rutile TiO2, H-H pair (H_i–H_i), charge +1, spin 1/2, about C1 symmetry, nucleus: Ti with 6 O at 1.99 to 2.04 Å, with the most spin
functional: r2SCAN on HSE06 geometries
remark: hardly checked against measurements for such a metal; this charge is never the stable one; much of the isotropic part may be the PAW potential's error; the orbital term is left out, and may be large; in a test radical the isotropic part was over 25% off the all-electron value
⁴⁷Ti isotropic hyperfine coupling constant: 8.79 MHz